As measured, Ni2Ge (Pnma) has a formation enthalpy of -110.1 kJ/mol. MACE-MPA-0 (machine-learned potential) predicts that Ni2Ge (dinickel germanide) (P6_3/mmc, #194) has a formation energy of -0.3 eV per atom.
GGA-PBE gives ScAlO3 (R3c) a formation energy of -3.2 eV per atom.
LDA predicts that a sheet of Bi5SbTe2Se7 (remark: doubtful: it includes the strain energy of another functional's geometry) has a formation energy of -0.2 eV per atom.
r²SCAN predicts that InGaAl3Sb5 (Cm) has a formation energy of -0.2 eV per atom.